First-principles data

According to PBE+D3(BJ), an atomically thin sheet of BiSbSeTe$_{2}$ in R3m, no. 160 (1L) has a hole effective mass m$_{h}$* harmonically averaged over directions of 0.286 m_e.
According to PW91, HgMg$_{4}$S$_{4}$Se$_{2}$Zn in Cm, no. 8 has a hole effective mass m$_{h}$* harmonically averaged over directions of 0.576 m_e.
At the rev-vdW-DF2 level, an atomically thin sheet of AsB in P6$_{3}$/mmc, no. 194 (2-layer) shows a hole effective mass m$_{h}$* harmonically averaged over directions of 0.130 m_e.
At the r2SCAN+rVV10 level, the yttrium scandium indium nitride YSc$_{3}$InN$_{5}$ in Cm, no. 8 shows a hole effective mass m$_{h}$* harmonically averaged over directions of 0.679 m_e.
At the PBEsol level, ordered Na$_{0.5}$Li$_{0.5}$TaO$_{3}$ in R3, no. 146 (remark: doubtful) shows a hole effective mass m$_{h}$* harmonically averaged over directions of 2.330 m_e.
According to SCAN, a sheet of BP in P63/mmc (2 layers) has a hole effective mass m$_{h}$* harmonically averaged over directions of 0.167 m_e.
According to PBE, rock salt OSr has a hole effective mass m$_{h}$* harmonically averaged over directions of 0.862 m_e and a highest Gamma-point phonon wavenumber of the calculated cell of 306.4 cm⁻¹.
At the mBJ level, Cs4F2ICl in P4/m (remark: doubtful) shows a hole effective mass m$_{h}$* harmonically averaged over directions of 1.091 m_e.